TiVO₄ in No. 119 | r2SCAN | DOS within ~0.2 eV of EF 0.504 states/eV per atom | spin polarisation of the electronic states near the Fermi level 99.91 % | maximum local spin moment 1.032 μ_B
Ta3Al5 in Pmmm, +3% shear strain between [010] and [001] | PBEsol | DOS within ~0.2 eV of EF 0.501 states/eV per atom | energy difference ΔE with respect to the unstrained lattice 4.272 meV/atom | shear component of the stress tensor 2.841 GPa
WMoGeSi₃ in No. 38, uniaxial strain ε = -2.25% along [010] | LDA (remark: doubtful) | DOS within ~0.2 eV of EF 0.125 states/eV per atom
Ta₂Nb₃P₅ in No. 166 | LDA | DOS within ~0.2 eV of EF 0.689 states/eV per atom
CoNi₂Si₆ in No. 164 | LDA | DOS within ~0.2 eV of EF 0.198 states/eV per atom
TaMoC₂ in No. 187 | PBE | DOS within ~0.2 eV of EF 0.445 states/eV per atom | avg. Fermi velocity vF 5.671 10⁵ m/s
Pb₅C₂Ge₂Sn in No. 160 | r2SCAN | DOS within ~0.2 eV of EF 0.375 states/eV per atom
Al₄NPSb₂ in No. 160 | revTPSS | DOS within ~0.2 eV of EF 0.130 states/eV per atom